At the r²SCAN level, USrO4 [Cmmm, no. 65] shows a density of 6.59 g/cm³, an energy above competing phases of 92 meV/atom and a cohesive energy of 6.46 eV/atom.
According to r²SCAN, InSc2B3 [P-3m1, no. 164] has a density of 4.95 g/cm³, an energy above competing phases of 76 meV/atom, a cohesive energy of 5.56 eV/atom and a states at Fermi level of 0.50 per eV per atom.
According to r²SCAN, Ga7Ni21B [R-3, no. 148] has a density of 9.05 g/cm³, an energy above competing phases of 10 meV/atom, a cohesive energy of 4.53 eV/atom and a states at Fermi level of 0.64 per eV per atom.
At the r²SCAN level, BaTlF5 [R-3, no. 148] shows a density of 6.51 g/cm³, an energy above competing phases of 33 meV/atom and a cohesive energy of 4.18 eV/atom.
At the r²SCAN level, PdNiSr2B2N2 [Pccm, no. 49] shows a density of 5.80 g/cm³, an energy above competing phases of 40 meV/atom, a cohesive energy of 5.18 eV/atom and a states at Fermi level of 0.09 per eV per atom.
According to r²SCAN, MnAs2O6 [P-31m, no. 162] has a density of 5.32 g/cm³, an energy above competing phases of -15 meV/atom and a cohesive energy of 4.42 eV/atom.
According to r²SCAN, InNi2La2 [Cmmm, no. 65] has a density of 7.33 g/cm³, an energy above competing phases of -12 meV/atom, a cohesive energy of 4.37 eV/atom and a states at Fermi level of 0.65 per eV per atom.
According to r2SCAN+rVV10, ReWON3H2 [Pm, no. 6] has a density of 9.71 g/cm³, an energy above competing phases of -35 meV/atom and a cohesive energy of 5.54 eV/atom.
At the r²SCAN level, Al17PdCo21Te2 [I4mm, no. 107] shows a density of 6.77 g/cm³, an energy above competing phases of 47 meV/atom, a cohesive energy of 4.55 eV/atom and a states at Fermi level of 0.27 per eV per atom.
According to r2SCAN+rVV10, PaCsN2 [R-3m, no. 166] has a density of 8.19 g/cm³ and a cohesive energy of 5.69 eV/atom.
At the r²SCAN level, TiVMo [P3m1] shows a density of 7.12 g/cm³, an energy above competing phases of 24 meV/atom, a cohesive energy of 5.07 eV/atom and a states at Fermi level of 0.86 per eV per atom.
According to r²SCAN, Zn15MnGe16SbAs24P7 [P1, no. 1] has a density of 5.08 g/cm³, an energy above competing phases of 20 meV/atom, a cohesive energy of 3.08 eV/atom and a states at Fermi level of 0.00 per eV per atom.
At the r²SCAN level, Ca4GeSi [P21/m, no. 11] shows a density of 2.61 g/cm³, an energy above competing phases of 0 meV/atom and a cohesive energy of 3.45 eV/atom.
At the r²SCAN level, Mo3Sb2O12 [Pbcn, no. 60] shows a density of 3.67 g/cm³, an energy above competing phases of 47 meV/atom and a cohesive energy of 5.15 eV/atom.
According to PBEsol, PtW [P4/mmm, no. 123] has a density of 20.85 g/cm³, an energy above competing phases of 80 meV/atom and a states at Fermi level of 0.72 per eV per atom.
At the r2SCAN+rVV10 level, Cu3Be3AlSiTe8 [P-4] shows a density of 5.44 g/cm³, an energy above competing phases of 17 meV/atom and a cohesive energy of 3.59 eV/atom.